Computed values

Task: estimate the GGA-PBE result for ordered Hf₀.₇₅Zr₀.₂₅O₂ (Amm2, no. 38).
Answer: calculated smallest direct gap 4.470 eV

Q: What does GGA-PBEsol give for LiGaMo₂O₈ (P1̄, no. 2) (-3.6% biaxial strain parallel to (010), zero out-of-plane strain)?
A: The calculated smallest direct gap is 3.042 eV.

Task: estimate the HSE result for BaTiO₂S (P4/mmm, no. 123).
Answer: calculated smallest direct gap 1.720 eV